Simulation summary

Q: What does r²SCAN+rVV10 give for a (001)-oriented C8H40N4O16P4 surface [P21/c, monoclinic] (terminated by H (out of HO) over H, C (out of CH2O), 2 H, H (out of HN), half a plane of C, N (out of HN), 2 H, H2O (out of CH2O), O, O (out of HO) and O)?
A: The surface energy is 0.26 J/m^2.

Task: estimate the DFT-r2SCAN result for a (102)-oriented Sr4Sn3O10 surface [I4/mmm, tetragonal] (terminated by SnO2 over SrO, SrO, SnO2 and SrO).
Answer: surface energy 1.47 J/m^2

Q: What does r²SCAN+rVV10 give for a (011)-oriented BaGa2Se4 surface [Cccm, orthorhombic] (terminated by 2 Se over BaGa2)?
A: The surface energy is 0.37 J/m^2.

Task: estimate the r²SCAN+rVV10 result for a (011)-oriented CsErSiS4 surface [P212121, orthorhombic] (terminated by S (out of 3 S) over half a plane of Er, S, Si, 2 S (out of 3 S) and Cs).
Answer: surface energy 0.37 J/m^2

Task: estimate the DFT-r2SCAN result for the (011) surface of SrCd2 [Imma] (ending in Sr over Cd).
Answer: surface energy 0.54 J/m^2

Task: estimate the DFT-r2SCAN result for the (001) surface of Sr2RhO4 [I4/mmm] (ending in O over Sr).
Answer: surface energy 0.76 J/m^2

Q: What does DFT-r2SCAN give for a (100)-oriented Ni5Ge surface [C2/m, monoclinic] (terminated by half a plane of NiGe over 2 Ni)?
A: The surface energy is 2.14 J/m^2.

Q: What does DFT-r2SCAN give for a (10-10)-oriented BaReH9 surface [P63/mmc, hexagonal] (terminated by H over 4 H, Re and 2 H)?
A: The surface energy is 0.34 J/m^2.

Task: estimate the DFT-r2SCAN result for the (100) surface of TmAu3 [Pmmn] (ending in TmAu3 over TmAu3).
Answer: surface energy 1.09 J/m^2

Task: estimate the DFT-r2SCAN result for a (110)-oriented RhCuGa2 surface [Cmme, orthorhombic] (terminated by RhCuGa2 over RhCuGa2).
Answer: surface energy 1.26 J/m^2

Task: estimate the r²SCAN+rVV10 result for a (102)-oriented stannite Ag2CdSnSe4 surface (terminated by Ag2CdSnSe4 over Ag2CdSnSe4).
Answer: surface energy 0.48 J/m^2

Task: estimate the DFT-r2SCAN result for a (101)-oriented PrCoSb2 surface [P4/nmm, tetragonal] (terminated by Sb over CoSb).
Answer: surface energy 0.83 J/m^2

Task: estimate the DFT-r2SCAN result for a (110)-oriented type-I clathrate Ba4Au3Si20 surface (terminated by half a plane of BaAu over Si).
Answer: surface energy 0.92 J/m^2

Q: What does DFT-r2SCAN give for a (100)-oriented TaMoC surface [P4/nmm, tetragonal] (terminated by TaMoC over TaMoC)?
A: The surface energy is 3.32 J/m^2.

Q: What does r²SCAN+rVV10 give for the (001) surface of V2P4S13 [P-1] (ending in S over S)?
A: The surface energy is 0.26 J/m^2.

Task: estimate the DFT-r2SCAN result for a (100)-oriented ErCoGa5 surface [P4/mmm, tetragonal] (terminated by half a plane of Ga over ErCoGa2).
Answer: surface energy 1.42 J/m^2

Q: What does DFT-r2SCAN give for a (0001)-oriented YZnGe surface [P63/mmc, hexagonal] (terminated by half a plane of Y over Ge)?
A: The surface energy is 1.63 J/m^2.

Q: What does DFT-r2SCAN give for a (10-10)-oriented Bi3ScO6 surface [R-3, rhombohedral] (terminated by Bi over Bi, O (out of 3 O), O, 2 O (out of 3 O) and BiO)?
A: The surface energy is 0.37 J/m^2.

Task: estimate the DFT-r2SCAN result for a (101)-oriented La3MoN5 surface [I4/mcm, tetragonal] (terminated by half a plane of N over La).
Answer: surface energy 0.89 J/m^2

Task: estimate the DFT-r2SCAN result for a (001)-oriented MgGa2O4 surface [P4122, tetragonal] (terminated by half a plane of Ga over MgGaO4).
Answer: surface energy 1.38 J/m^2

Q: What does DFT-r2SCAN give for a (01-11)-oriented Dy2O3 surface [P-3m1, trigonal] (terminated by O over Dy)?
A: The surface energy is 1.08 J/m^2.

Task: estimate the r²SCAN+rVV10 result for a (100)-oriented BaLaO surface [P4/nmm, tetragonal] (terminated by half a plane of BaLaO over BaLaO).
Answer: surface energy 0.60 J/m^2

Q: What does DFT-r2SCAN give for the (110) surface of Mn3ZnC [Pm-3m] (ending in half a plane of Mn over MnZnC)?
A: The surface energy is 2.03 J/m^2.

Q: What does r²SCAN+rVV10 give for a (10-11)-oriented BaCaAg2As2 surface [P-3m1, trigonal] (terminated by half a plane of Ca over Ag)?
A: The surface energy is 0.82 J/m^2.

Task: estimate the DFT-r2SCAN result for a (10-11)-oriented La5Si3O13 surface [P63/m, hexagonal] (terminated by half a plane of O over La, O, half a plane of O and LaSiO).
Answer: surface energy 0.81 J/m^2

Task: estimate the DFT-r2SCAN result for a (001)-oriented MgHfN2 surface [I41/amd, tetragonal] (terminated by N over MgHf).
Answer: surface energy 1.40 J/m^2

Task: estimate the DFT-r2SCAN result for a (100)-oriented La3Si2 surface [P4/mbm, tetragonal] (terminated by La over Si).
Answer: surface energy 0.89 J/m^2

Q: What does r²SCAN+rVV10 give for a (0001)-oriented ScHCl surface [R-3m, rhombohedral] (terminated by Cl over Sc)?
A: The surface energy is 0.13 J/m^2.

Task: estimate the DFT-r2SCAN result for a (001)-oriented Tm2Mo2C3 surface [C2/m, monoclinic] (terminated by Tm over C).
Answer: surface energy 1.73 J/m^2

Task: estimate the DFT-r2SCAN result for a (10-11)-oriented Y4RhZn2Al surface [R-3m, rhombohedral] (terminated by half a plane of Al over Y).
Answer: surface energy 1.31 J/m^2

Q: What does DFT-r2SCAN give for a (010)-oriented Ca2YGa8 surface [Immm, orthorhombic] (terminated by Ca2YGa8 over Ca2YGa8)?
A: The surface energy is 1.04 J/m^2.

Task: estimate the r²SCAN+rVV10 result for the (11-20) surface of HgIn4As4Se [R3m] (ending in HgIn4As4Se over HgIn4As4Se).
Answer: surface energy 0.61 J/m^2